DFT results

Q: What does DFT (r2SCAN) give for Ca2Pd4Ga3Si (#115)?
A: The mean Bader basin volume (Ca) is 13.8 Å³, the mean Bader basin volume (Pd) is 22.5 Å³, the mean Bader basin volume (Ga) is 16.5 Å³ and the mean Bader basin volume (Si) is 17.0 Å³.

Q: What does DFT (r2SCAN) give for La4SnGeN (Cmcm)?
A: The mean Bader basin volume (La) is 25.1 Å³, the mean Bader basin volume (Sn) is 46.9 Å³, the mean Bader basin volume (Ge) is 41.6 Å³ and the mean Bader basin volume (N) is 15.4 Å³.

Q: What does DFT (r2SCAN) give for Sc4In3Sn (#25)?
A: The mean Bader basin volume (Sc) is 13.7 Å³, the mean Bader basin volume (In) is 34.1 Å³ and the mean Bader basin volume (Sn) is 36.0 Å³.

Q: What does DFT (r2SCAN) give for Zn2Ga3Al6 (#166)?
A: The mean Bader basin volume (Zn) is 16.8 Å³, the mean Bader basin volume (Ga) is 18.3 Å³ and the mean Bader basin volume (Al) is 14.6 Å³.

Task: estimate the DFT (r2SCAN) result for VIr5Al4 (#123).
Answer: mean Bader basin volume (V) 9.5 Å³, mean Bader basin volume (Ir) 21.9 Å³ and mean Bader basin volume (Al) 4.0 Å³

Q: What does DFT (r2SCAN) give for MgV2Ni9 (#123)?
A: The mean Bader basin volume (Mg) is 4.8 Å³, the mean Bader basin volume (V) is 9.0 Å³ and the mean Bader basin volume (Ni) is 12.3 Å³.

Q: What does DFT (r2SCAN) give for Ba3Cu2Ga2 (#12)?
A: The mean Bader basin volume (Ba) is 31.4 Å³, the mean Bader basin volume (Cu) is 25.4 Å³ and the mean Bader basin volume (Ga) is 34.7 Å³.

Q: What does DFT (r2SCAN) give for Mg4PdAg2 (R-3m)?
A: The mean Bader basin volume (Mg) is 7.2 Å³, the mean Bader basin volume (Pd) is 29.2 Å³ and the mean Bader basin volume (Ag) is 37.9 Å³.